{"formula": "TiV5(100) surface", "sg": "Cmmm", "case": "d_slab = 6.4 Å", "xc": "MACE-MPA-0 (machine-learned potential)", "surface energy [J/m²]": 2.2}
{"formula": "Pt2Au(110) surface", "sg": "I4/mmm", "case": "d_slab = 5.9 Å", "xc": "HSE06", "computed band gap [eV]": 0.0}
{"formula": "copper germanium sulfide (Cu2GeS3)", "sg": "Cmc21", "case": "In atom occupying a Ge lattice site, substitution level 1/6", "xc": "HSE06", "remark": "doubtful: it includes the strain energy of another functional's geometry", "substitution energy [eV]": 0.1}
{"formula": "orthorhombic perovskite YGaO3", "case": "La atom occupying an Y lattice site, substitution level 1/8", "xc": "RS-DDH", "computed widest gap near the Fermi level [eV]": 6.354, "computed gap between filled and empty levels [eV]": 6.354}
{"formula": "ordered In0.25Ga0.75Se", "sg": "Cm", "case": "2D slab, 2 ML", "xc": "LDA", "remark": "doubtful", "electron affinity [eV]": 4.7}
{"formula": "Mg2Zn3S4Se", "sg": "Imm2", "xc": "r2SCAN", "mean electron effective mass [electron masses]": 0.21}
{"formula": "Mn2Pd3Ag4Au2", "sg": "C2/m", "xc": "HSE06", "computed band gap [eV]": 0.0}
{"formula": "Ir6NiGa5", "sg": "Immm", "xc": "r2SCAN", "remark": "doubtful", "bulk modulus [GPa]": 250}
{"formula": "Ni5PdSi3", "sg": "Amm2", "xc": "MACE-MPA-0 (machine-learned potential)", "shear modulus (Hill average) [GPa]": 58.76, "Young's modulus (Hill average) [GPa]": 159.5, "highest zone-centre vibration of the computed cell [cm⁻¹]": 403.1, "Poisson's ratio (Hill average)": 0.357, "longitudinal speed of sound in a polycrystal [km/s]": 5.865, "transverse speed of sound in a polycrystal [km/s]": 2.765}
{"formula": "ZrPd2Cu(100) surface", "sg": "Pmmn", "case": "d_slab = 9.1 Å", "xc": "r2SCAN+rVV10", "density of states within about 0.2 eV of the Fermi level [states/eV per atom]": 0.518}
{"formula": "Y2CBr2", "sg": "R-3m", "case": "Si atom occupying a C lattice site, substitution level 1/7", "xc": "r2SCAN+D3(BJ)", "substitution energy [eV]": 0.6}
{"formula": "rhenium ditelluride (ReTe2)", "sg": "P-1", "case": "2D slab, 1 layer thick", "xc": "r2SCAN+D3(BJ)", "cleavage energy [J/m²]": 0.4}